First-principles data

Q: What does r2SCAN meta-GGA give for Zn2Mn6CN [P4/mmm, No. 123]?
A: The shear modulus of elasticity is 79 GPa and the Young's modulus is 194 GPa.

Q: What does DFT (PBEsol) give for a (2-1-19)-oriented TiY8N6 surface [R-3, No. 148]?
A: The surface energy γ is 1.16 J m-2.